Relaxed structures from a DFT study of these cases:
- an As vacancy with added S near the interface of Al2O3 on cation-terminated In0.5Ga0.5As(001)
- an As vacancy near the interface of Al2O3 on cation-terminated In0.5Ga0.5As(001)

They can include metastable forms and reference structures, such as a clean host or a free molecule. Learned potentials proposed many of the starting structures, and made any amorphous part.

A periodic cell (Al58As47Ga28H2In28O98S, charge -1), relaxed in r2SCAN:
262
Lattice="11.849 0 0 0 11.7451 0 0.4268 0.5867 31.418" pbc="T T T"
In 6.528 5.657 0.021
In 0.476 0.146 0.061
Ga 9.103 3.166 0.102
O 7.869 10.615 0.141
Ga 2.674 3.34 0.246
In 11.448 6.623 0.275
In 6.138 0.095 0.471
Ga 8.98 9.3 0.849
Ga 2.912 9.199 0.85
As 4.399 4.764 1.517
As 7.664 1.841 1.662
As 10.27 4.736 1.663
As 7.544 7.489 1.744
As 1.699 1.691 1.826
As 1.563 7.492 1.828
As 10.56 10.805 1.877
As 4.429 10.649 2.008
In 0.064 3.238 3.123
In 5.939 3.294 3.086
Ga 9.039 0.388 3.224
Ga 3.122 6.104 3.189
Ga 8.896 6.098 3.245
In 6.011 8.982 3.284
In 0.092 9.14 3.314
Ga 3.018 0.366 3.4
As 1.713 4.651 4.626
As 7.656 10.558 4.613
As 4.481 1.813 4.715
As 10.33 1.855 4.713
As 7.54 4.652 4.695
As 4.354 7.604 4.73
As 10.313 7.593 4.669
As 1.699 10.562 4.794
In 6.059 0.258 6.129
In 0.116 6.141 6.106
Ga 8.973 9.093 6.132
In 11.905 0.325 6.173
Ga 3.058 3.229 6.159
Ga 8.944 3.245 6.184
In 5.993 6.152 6.183
Ga 3.042 9.087 6.228
As 7.617 1.738 7.632
As 1.692 1.769 7.627
As 4.404 4.675 7.643
As 10.352 4.702 7.602
As 1.667 7.601 7.637
As 7.6 7.649 7.615
As 4.445 10.559 7.619
As 10.319 10.559 7.612
Ga 3.061 0.272 9.07
Ga 8.978 0.278 9.107
In 6.018 3.207 9.107
In 11.928 3.228 9.108
Ga 3.036 6.131 9.098
Ga 8.992 6.175 9.058
In 6.002 9.091 9.128
In 11.901 9.078 9.089
As 4.426 1.718 10.547
As 7.649 4.701 10.519
As 1.673 10.55 10.509
As 10.347 1.742 10.573
As 1.672 4.696 10.579
As 4.408 7.571 10.553
As 10.333 7.598 10.573
As 7.609 10.563 10.573
In 11.965 0.266 12.033
Ga 3.058 3.19 11.988
Ga 8.999 3.257 12.028
In 6.057 6.133 12.029
Ga 2.981 9.022 11.961
Ga 8.953 9.068 12.027
In 6.052 0.312 12.069
In 11.935 6.154 12.094
As 4.373 10.485 13.338
As 4.448 4.626 13.429
As 10.343 10.524 13.442
As 1.698 1.77 13.48
As 7.616 1.862 13.512
As 7.621 7.599 13.527
As 10.356 4.673 13.569
As 1.638 7.666 13.557
Ga 9.042 0.332 14.84
Ga 3.028 11.907 14.802
Ga 3.033 6.054 14.851
In 5.894 9.054 14.883
In 12.002 3.232 15.059
In 5.968 3.267 15.08
Ga 9.025 6.178 15.063
In 11.765 9.043 15.094
As 7.513 10.695 16.144
S 1.98 4.549 16.201
As 4.634 1.321 16.286
As 4.414 7.462 16.346
As 1.643 10.597 16.313
As 10.413 1.615 16.492
As 7.682 4.606 16.546
As 10.356 7.513 16.68
Ga 8.723 9.11 17.456
Ga 2.826 8.832 17.582
In 6.366 6.484 17.795
In 11.724 5.145 17.874
In 0.396 0.402 18.033
Ga 8.89 2.852 18
O 1.397 7.79 18.07
In 6.367 11.989 18.122
Ga 3.423 1.987 18.161
O 7.276 8.253 18.392
O 1.633 2.031 18.655
O 7.899 1.49 18.93
O 3.429 9.834 18.927
O 4.455 3.244 19.038
H 9.607 3.692 19.087
O 8.74 10.2 19.09
O 3.54 6.013 19.483
O 4.086 0.811 19.588
Al 0.822 8.171 19.617
O 0.866 4.596 19.827
Al 4.682 4.788 19.784
O 6.184 5.782 19.801
O 11.261 9.189 19.831
Al 7.249 9.372 19.779
O 5.941 10.577 19.767
O 11.686 11.644 19.973
Al 1.237 2.93 20.131
Al 10.159 10.626 20.117
Al 4.126 10.832 20.096
Al 4.453 2.25 20.704
O 11.797 7.014 20.688
Al 8.054 1.462 20.756
O 11.518 2.466 20.816
O 2.203 8.272 20.799
O 6.321 2.16 20.947
Al 3.185 6.84 20.916
O 9.623 0.516 21.097
O 2.685 2.917 21.162
O 7.19 8.257 21.205
Al 0.549 5.51 21.252
Al 6.248 6.714 21.339
O 4.846 4.029 21.419
O 8.607 3.101 21.507
Al 10.897 8.404 21.465
O 9.511 9.663 21.512
Al 11.473 0.8 21.586
O 3.211 10.601 21.723
Al 10.348 3.277 21.926
Al 6.77 3.692 21.925
O 2.225 5.698 21.98
O 4.607 6.981 21.963
O 7.423 11.92 21.965
O 4.379 1.097 22.197
O 10.993 4.921 22.199
Al 2.148 9.237 22.299
O 1.283 0.923 22.377
O 6.988 5.46 22.368
Al 3.123 4.119 22.452
O 9.816 7.432 22.521
O 0.333 9.112 22.522
Al 6.058 1.066 22.643
Al 8.419 8.616 22.558
Al 9.034 11.476 22.807
Al 2.889 12.04 22.836
O 10.902 11.482 23.039
O 11.061 2.382 23.276
O 6.572 2.706 23.38
Al 10.312 6.03 23.449
O 2.868 8.131 23.543
O 1.634 3.787 23.599
O 4.195 4.795 23.7
Al 3.815 6.6 23.746
O 8.549 9.999 23.749
Al 1.079 2.085 23.767
Al 11.873 10.293 23.828
O 7.566 7.723 23.886
O 8.895 1.182 23.958
Al 7.337 6.004 24.041
O 1.859 10.411 24.013
O 8.997 5.201 24.249
O 2.839 1.324 24.338
O 6.233 0.475 24.409
O 11.767 6.391 24.414
Al 7.395 1.792 24.613
Al 1.202 5.138 24.721
O 5.245 6.831 24.756
Al 10.361 1.71 24.893
Al 2.434 9.018 25.013
O 12.138 1.468 25.226
Al 5.065 4.748 25.246
O 2.644 5.98 25.24
Al 8.177 8.966 25.151
O 11.056 9.604 25.229
O 6.834 4.838 25.265
O 6.366 9.578 25.436
O 9.486 7.613 25.573
Al 8.57 4.169 25.722
Al 11.422 7.809 25.679
O 10.267 3.384 25.795
Al 3.723 1.519 25.867
Al 5.406 8.183 25.897
Al 6.106 11.26 25.885
O 4.644 3.095 25.964
O 7.859 2.552 26.083
O 1.276 8.358 26.15
O 3.74 8.815 26.164
O 9.783 0.534 26.291
O 1.055 4.343 26.308
O 4.604 11.868 26.554
O 8.617 9.74 26.729
Al 10.314 10.54 26.698
Al 0.773 1.084 26.84
O 4.551 5.412 26.921
Al 2.641 5.153 27.007
O 11.172 6.613 27.042
O 2.425 1.537 27.118
Al 11.447 3.699 27.095
Al 9.406 6.687 27.065
O 6.604 7.505 27.082
O 12.126 11.21 27.063
O 6.974 12.088 27.236
O 8.762 5.073 27.264
Al 8.491 1.307 27.379
Al 2.619 8.155 27.544
Al 4.876 3.712 27.729
O 11.583 2.103 27.875
O 1.944 6.511 27.962
Al 5.624 6.371 28.124
Al 7.658 8.865 28.055
O 3.12 3.86 28.208
O 10.848 9.483 28.215
Al 12.14 6.25 28.439
O 4.193 7.63 28.36
Al 5.434 12.17 28.365
O 4.934 2.149 28.481
O 8.84 2.7 28.547
O 6.298 4.65 28.467
O 8.888 7.488 28.484
O 6.097 9.742 28.468
Al 12.233 10.454 28.62
Al 8.04 4.251 28.723
O 11.776 4.538 28.687
O 1.983 9.569 28.664
Al 3.1 2.005 28.755
O 9.249 12.084 28.842
Al 10.574 1.45 29.229
O 3.731 11.948 29.151
Al 5.203 8.6 29.426
Al 10.02 8.506 29.469
O 8.467 9.53 29.539
O 11.463 7.218 29.678
O 11.767 11.809 29.719
O 6.174 7.136 29.751
Al 3.04 10.512 29.751
Al 8.077 11.186 29.795
O 6.527 12.071 29.845
O 1.738 2.172 29.917
Al 0.655 3.576 30.022
O 8.337 4.779 30.439
O 10.909 2.715 30.571
O 4.183 9.41 30.578
H 4.136 3.285 30.687
O 1.504 4.689 31.074
O 10.476 8.832 31.192
O 2.14 10.804 31.234

A periodic cell (Al58As47Ga28H2In28O98S, charge +1), relaxed in r2SCAN:
262
Lattice="11.849 0 0 0 11.7451 0 0.4268 0.5867 31.418" pbc="T T T"
In 6.536 5.641 0.019
In 0.479 0.12 0.06
Ga 9.106 3.145 0.103
O 7.894 10.604 0.138
Ga 2.673 3.322 0.244
In 11.441 6.614 0.274
In 6.147 0.068 0.463
Ga 2.924 9.174 0.855
Ga 8.991 9.285 0.857
As 4.398 4.75 1.522
As 7.664 1.819 1.663
As 10.271 4.72 1.665
As 1.698 1.675 1.83
As 1.563 7.474 1.832
As 7.55 7.475 1.751
As 10.569 10.789 1.89
As 4.438 10.633 2.009
In 0.067 3.227 3.12
In 5.94 3.276 3.079
Ga 9.04 0.375 3.226
Ga 3.12 6.09 3.192
Ga 8.9 6.08 3.247
In 6.016 8.969 3.285
In 0.101 9.121 3.319
Ga 3.024 0.353 3.397
As 1.705 4.643 4.64
As 7.656 10.545 4.627
As 4.481 1.803 4.723
As 10.328 1.849 4.718
As 7.539 4.635 4.7
As 4.351 7.599 4.737
As 10.315 7.579 4.681
As 1.705 10.552 4.8
In 6.059 0.248 6.132
In 0.111 6.132 6.121
Ga 8.976 9.08 6.132
In 11.906 0.318 6.161
Ga 3.055 3.222 6.155
Ga 8.94 3.234 6.186
In 5.991 6.141 6.17
Ga 3.046 9.085 6.232
As 1.687 1.762 7.633
As 4.4 4.674 7.645
As 10.336 4.693 7.628
As 7.597 7.633 7.621
As 4.443 10.561 7.644
As 10.323 10.554 7.616
As 7.614 1.728 7.651
As 1.669 7.602 7.654
Ga 3.057 0.287 9.076
Ga 8.981 0.262 9.103
In 6.008 3.206 9.097
In 11.922 3.213 9.103
Ga 3.04 6.131 9.092
Ga 8.97 6.165 9.072
In 6.005 9.077 9.121
In 11.908 9.089 9.088
As 1.671 10.571 10.537
As 4.409 1.747 10.575
As 10.348 1.724 10.593
As 1.662 4.701 10.576
As 7.609 4.699 10.559
As 4.417 7.56 10.575
As 10.331 7.602 10.57
As 7.611 10.546 10.582
Ga 3 9.04 11.94
In 6.05 0.316 12.031
Ga 3.038 3.233 11.997
Ga 8.979 3.234 12.007
Ga 8.958 9.052 12.018
In 11.972 0.281 12.072
In 6.02 6.12 12.09
In 11.924 6.157 12.067
As 4.397 10.486 13.336
As 1.7 1.834 13.531
As 7.605 1.845 13.513
As 4.364 4.656 13.545
As 10.355 4.652 13.542
As 1.637 7.676 13.533
As 10.339 10.502 13.467
As 7.66 7.566 13.562
Ga 9.05 0.342 14.828
Ga 3.065 11.945 14.75
Ga 2.962 6.145 14.935
In 5.959 9.076 14.856
In 5.956 3.238 15.066
In 11.959 3.266 15.088
Ga 9.003 6.053 15.059
In 11.78 8.998 15.06
As 7.621 10.632 16.168
As 1.569 10.704 16.225
As 4.646 1.296 16.3
S 1.675 4.828 16.383
As 4.46 7.543 16.384
As 10.374 1.652 16.491
As 7.634 4.578 16.568
As 10.385 7.403 16.687
Ga 2.88 9.053 17.39
Ga 8.794 9.065 17.557
In 6.385 6.477 17.827
In 0.347 0.486 18.025
Ga 8.897 2.884 18.022
O 1.529 7.973 18.136
In 6.422 11.975 18.088
Ga 3.415 1.997 18.156
In 0.468 6.189 18.253
O 7.322 8.229 18.411
O 1.615 2.095 18.58
O 7.912 1.514 18.928
O 4.437 3.269 19.011
H 9.675 3.763 19.034
O 2.808 10.012 19.063
O 8.725 10.224 19.118
O 3.397 5.996 19.501
O 4.024 0.824 19.585
Al 1.34 8.958 19.574
O 5.742 10.441 19.631
O 0.733 4.656 19.692
Al 4.6 4.809 19.79
O 6.083 5.83 19.804
Al 7.198 9.369 19.786
O 11.493 9.357 19.8
Al 1.181 2.993 20.046
O 11.669 11.781 19.968
Al 10.198 10.676 20.139
Al 3.984 10.865 20.104
O 11.803 6.99 20.437
Al 4.423 2.28 20.695
Al 8.034 1.478 20.762
O 11.498 2.538 20.797
O 6.297 2.178 20.921
O 2.282 8.31 20.922
Al 3.122 6.805 20.977
O 9.599 0.518 21.12
O 2.619 2.979 21.092
Al 0.469 5.536 21.205
O 7.169 8.263 21.199
Al 11.014 8.357 21.32
O 4.793 4.031 21.412
Al 6.212 6.727 21.37
O 9.595 9.552 21.39
O 8.584 3.111 21.494
Al 11.455 0.885 21.646
O 3.198 10.62 21.76
Al 10.319 3.305 21.93
Al 6.741 3.695 21.928
O 7.38 11.905 21.923
O 2.123 5.668 21.96
O 4.563 6.934 21.981
O 4.348 1.141 22.18
O 10.98 4.931 22.203
O 1.287 0.946 22.381
O 6.955 5.454 22.36
O 9.91 7.406 22.449
Al 2.179 9.244 22.438
Al 3.066 4.117 22.456
Al 8.51 8.574 22.494
O 0.36 9.068 22.497
Al 6.03 1.061 22.64
Al 9.013 11.508 22.82
Al 2.884 12.073 22.842
O 10.892 11.452 23.016
O 11.041 2.318 23.221
O 6.545 2.69 23.369
Al 10.304 6.048 23.476
O 1.623 3.769 23.616
O 2.901 8.115 23.62
O 4.172 4.772 23.707
O 8.589 9.975 23.67
Al 1.086 2.074 23.793
Al 3.833 6.582 23.822
O 7.631 7.703 23.823
Al 11.836 10.236 23.802
O 8.864 1.189 23.948
Al 7.296 6.006 24.049
O 1.834 10.363 24.03
O 8.978 5.19 24.229
O 2.833 1.301 24.355
O 11.776 6.378 24.427
O 6.216 12.199 24.39
Al 7.359 1.786 24.624
Al 1.202 5.131 24.739
O 5.318 6.829 24.728
Al 10.343 1.692 24.898
Al 8.204 8.949 25.099
Al 2.433 9.006 25.082
O 12.121 1.46 25.225
Al 5.069 4.646 25.242
O 6.828 4.79 25.242
O 11.053 9.569 25.223
O 2.65 5.97 25.253
O 6.387 9.55 25.391
O 9.498 7.575 25.549
Al 8.57 4.154 25.707
Al 11.431 7.785 25.699
O 10.272 3.372 25.768
Al 3.722 1.466 25.889
Al 5.426 8.17 25.9
Al 6.108 11.223 25.872
O 4.663 3.024 25.963
O 7.863 2.536 26.08
O 1.274 8.336 26.196
O 3.757 8.777 26.201
O 9.775 0.509 26.267
O 1.063 4.318 26.314
O 4.598 11.805 26.541
O 8.62 9.713 26.692
Al 10.314 10.518 26.696
Al 0.764 1.061 26.84
O 4.562 5.364 26.896
Al 2.649 5.119 27.025
O 11.171 6.58 27.046
O 2.42 1.5 27.123
Al 11.443 3.68 27.093
Al 9.405 6.662 27.055
O 6.607 7.475 27.076
O 12.122 11.184 27.055
O 6.973 12.064 27.211
O 8.759 5.048 27.253
Al 8.49 1.282 27.374
Al 2.626 8.112 27.586
Al 4.888 3.668 27.737
O 11.571 2.081 27.865
O 1.944 6.47 27.979
Al 7.656 8.845 28.033
Al 5.63 6.337 28.122
O 3.135 3.821 28.209
O 10.843 9.461 28.207
Al 12.134 6.219 28.449
O 4.196 7.571 28.385
O 6.075 9.716 28.427
Al 5.439 12.111 28.364
O 4.94 2.097 28.471
O 8.843 2.672 28.542
O 6.3 4.618 28.467
O 8.889 7.472 28.466
Al 12.233 10.427 28.617
Al 8.046 4.225 28.722
O 11.771 4.508 28.689
O 1.982 9.536 28.679
Al 3.105 1.964 28.762
O 9.258 12.054 28.82
O 3.732 11.911 29.149
Al 10.574 1.428 29.227
Al 5.212 8.572 29.423
Al 10.013 8.485 29.462
O 8.454 9.508 29.521
O 6.202 7.119 29.742
O 11.455 7.197 29.679
O 11.769 11.785 29.715
Al 3.041 10.48 29.761
Al 8.098 11.166 29.795
O 6.539 12.029 29.838
O 1.74 2.145 29.918
Al 0.654 3.549 30.026
O 8.343 4.756 30.437
O 10.908 2.689 30.573
O 4.195 9.383 30.58
H 4.143 3.266 30.693
O 1.503 4.665 31.073
O 10.47 8.819 31.185
O 2.149 10.78 31.246

A periodic cell (Al58As47Ga28H2In28O98S, charge -1), relaxed in r2SCAN:
262
Lattice="11.849 0 0 0 11.7451 0 0.4268 0.5867 31.418" pbc="T T T"
In 6.53 5.646 0.019
In 0.474 0.139 0.058
Ga 9.104 3.156 0.099
O 7.877 10.611 0.133
Ga 2.67 3.332 0.244
In 11.451 6.613 0.273
In 6.144 0.086 0.465
Ga 8.982 9.293 0.844
Ga 2.914 9.192 0.853
As 4.398 4.756 1.522
As 7.666 1.831 1.664
As 10.272 4.726 1.665
As 7.546 7.483 1.746
As 1.697 1.685 1.829
As 1.565 7.484 1.832
As 10.561 10.796 1.88
As 4.436 10.643 2.009
In 0.067 3.233 3.132
In 5.943 3.288 3.089
Ga 9.041 0.38 3.231
Ga 3.126 6.099 3.197
Ga 8.901 6.093 3.247
In 6.016 8.978 3.291
In 0.096 9.134 3.318
Ga 3.024 0.362 3.401
As 1.717 4.645 4.64
As 7.658 10.553 4.629
As 4.485 1.808 4.722
As 10.334 1.848 4.723
As 7.546 4.646 4.7
As 4.36 7.6 4.741
As 10.317 7.587 4.678
As 1.706 10.557 4.797
In 6.06 0.256 6.145
In 0.121 6.14 6.12
Ga 8.98 9.087 6.144
In 11.913 0.318 6.182
Ga 3.067 3.223 6.173
Ga 8.948 3.241 6.193
In 6.004 6.147 6.191
Ga 3.048 9.087 6.237
As 7.619 1.739 7.648
As 1.703 1.756 7.642
As 10.358 4.697 7.616
As 7.612 7.641 7.631
As 4.446 10.558 7.64
As 10.331 10.552 7.626
As 4.415 4.673 7.656
As 1.671 7.605 7.651
Ga 3.062 0.263 9.105
Ga 8.985 0.275 9.116
In 6.027 3.209 9.132
In 11.94 3.22 9.113
Ga 3.048 6.137 9.104
Ga 9.006 6.17 9.081
In 6.012 9.088 9.139
In 11.911 9.078 9.117
As 4.427 1.721 10.573
As 10.361 1.737 10.58
As 1.681 4.7 10.579
As 7.66 4.706 10.552
As 4.414 7.576 10.57
As 10.352 7.588 10.603
As 1.671 10.543 10.563
As 7.626 10.554 10.582
Ga 3.047 3.203 12.001
Ga 9.033 3.257 12.042
Ga 2.997 9.012 12.01
Ga 8.967 9.062 12.049
In 6.064 0.302 12.071
In 11.943 0.263 12.079
In 11.968 6.147 12.12
In 6.068 6.157 12.051
As 4.483 4.608 13.438
As 4.386 10.498 13.362
As 1.674 1.803 13.5
As 7.665 1.832 13.497
As 10.336 10.499 13.494
As 10.388 4.678 13.606
As 1.678 7.616 13.625
As 7.625 7.618 13.56
Ga 3.058 11.973 14.793
Ga 9.002 0.288 14.9
Ga 3.173 6.055 14.906
In 5.928 9.109 14.93
In 6.02 3.207 15.043
In 11.935 3.169 15.142
Ga 9.038 6.188 15.082
In 11.802 9.032 15.132
As 4.563 1.426 16.312
S 2.033 4.52 16.334
As 1.703 10.601 16.283
As 7.37 10.834 16.272
As 4.479 7.484 16.405
As 7.713 4.569 16.525
As 10.423 1.507 16.555
As 10.314 7.573 16.701
Ga 8.689 9.206 17.427
Ga 3.154 2.811 17.621
Ga 2.847 8.847 17.603
In 6.457 6.461 17.795
In 11.596 5.161 17.887
Ga 8.887 2.792 17.995
In 0.546 0.373 18.067
O 1.399 7.819 18.058
In 6.101 0.382 18.324
O 7.341 8.227 18.389
O 1.636 2.154 18.549
O 7.862 1.489 18.935
O 4.369 3.332 18.933
H 9.63 3.671 19.047
O 3.331 9.88 18.97
O 8.765 10.205 19.096
O 3.533 6.063 19.467
O 4.333 0.73 19.599
Al 0.84 8.2 19.614
O 0.815 4.624 19.78
Al 4.671 4.834 19.762
O 6.191 5.789 19.796
O 11.289 9.227 19.841
Al 7.296 9.339 19.78
O 5.933 10.435 19.807
O 11.714 11.682 19.98
Al 1.218 2.955 20.076
Al 10.177 10.652 20.113
Al 4.162 10.783 20.141
Al 4.414 2.239 20.588
O 11.792 7.031 20.662
Al 8.056 1.481 20.751
O 11.523 2.484 20.803
O 2.2 8.284 20.819
O 6.313 2.201 20.912
Al 3.18 6.854 20.92
O 9.63 0.527 21.093
O 2.662 2.918 21.095
Al 0.539 5.525 21.229
O 7.23 8.224 21.206
Al 6.252 6.717 21.338
O 4.813 4.034 21.364
O 8.611 3.116 21.495
Al 10.903 8.42 21.459
O 9.515 9.676 21.509
Al 11.477 0.825 21.601
O 3.234 10.602 21.764
Al 10.35 3.287 21.915
Al 6.756 3.704 21.901
O 2.217 5.685 21.947
O 4.607 6.982 21.958
O 7.41 11.954 21.951
O 4.347 1.172 22.187
O 10.995 4.931 22.189
Al 2.147 9.246 22.325
O 1.29 0.926 22.38
Al 3.129 4.102 22.41
O 6.974 5.458 22.366
O 9.832 7.441 22.522
O 0.331 9.113 22.528
Al 6.03 1.102 22.61
Al 8.431 8.613 22.559
Al 9.027 11.479 22.793
Al 2.903 12.067 22.827
O 10.9 11.485 23.045
O 11.062 2.371 23.255
O 6.566 2.721 23.359
Al 10.313 6.033 23.449
O 2.866 8.116 23.549
O 1.644 3.778 23.579
O 4.199 4.783 23.672
Al 3.821 6.589 23.74
O 8.542 10.003 23.743
Al 1.086 2.081 23.769
Al 11.866 10.29 23.834
O 8.888 1.184 23.944
O 7.573 7.721 23.887
Al 7.327 6.002 24.04
O 1.846 10.389 24.031
O 8.993 5.201 24.241
O 2.832 1.312 24.348
O 6.21 0.487 24.388
O 11.772 6.381 24.413
Al 7.384 1.794 24.589
Al 1.21 5.126 24.706
O 5.255 6.822 24.743
Al 10.356 1.7 24.879
Al 2.429 9 25.021
Al 8.179 8.965 25.146
O 12.133 1.47 25.222
Al 5.059 4.729 25.23
O 2.654 5.962 25.23
O 11.05 9.594 25.233
O 6.83 4.828 25.259
O 6.364 9.576 25.429
O 9.488 7.605 25.572
Al 8.566 4.161 25.711
Al 11.421 7.799 25.681
O 10.264 3.376 25.783
Al 3.721 1.507 25.868
Al 5.409 8.176 25.886
Al 6.1 11.262 25.862
O 4.64 3.083 25.956
O 7.854 2.542 26.066
O 1.273 8.342 26.16
O 3.741 8.793 26.167
O 9.78 0.524 26.277
O 1.058 4.33 26.295
O 4.601 11.855 26.55
O 8.614 9.731 26.728
Al 10.311 10.533 26.696
Al 0.771 1.076 26.833
O 4.551 5.402 26.911
Al 2.642 5.14 26.999
O 11.17 6.598 27.04
O 2.423 1.525 27.119
Al 11.447 3.689 27.082
Al 9.404 6.676 27.061
O 6.598 7.499 27.079
O 12.122 11.204 27.061
O 6.971 12.078 27.221
O 8.758 5.062 27.257
Al 8.488 1.298 27.362
Al 2.62 8.14 27.55
Al 4.877 3.702 27.721
O 11.58 2.095 27.868
O 1.945 6.495 27.958
Al 5.62 6.361 28.12
Al 7.655 8.856 28.053
O 3.121 3.849 28.203
O 10.849 9.473 28.214
Al 12.14 6.237 28.435
O 4.189 7.615 28.371
Al 5.436 12.155 28.356
O 4.935 2.137 28.471
O 8.834 2.687 28.536
O 6.296 4.641 28.464
O 8.887 7.477 28.481
O 6.096 9.733 28.474
Al 12.233 10.445 28.617
Al 8.038 4.239 28.716
O 11.778 4.525 28.678
O 1.983 9.559 28.667
Al 3.101 1.994 28.751
O 9.25 12.07 28.826
Al 10.571 1.44 29.22
O 3.734 11.937 29.15
Al 5.203 8.588 29.43
Al 10.02 8.495 29.465
O 8.469 9.519 29.537
O 6.178 7.126 29.75
O 11.464 7.205 29.677
O 11.765 11.801 29.717
Al 3.041 10.502 29.752
Al 8.081 11.177 29.786
O 6.532 12.065 29.838
O 1.74 2.163 29.916
Al 0.654 3.565 30.014
O 8.337 4.766 30.435
O 10.907 2.705 30.564
O 4.183 9.401 30.582
H 4.137 3.281 30.687
O 1.5 4.679 31.069
O 10.478 8.821 31.19
O 2.143 10.798 31.237
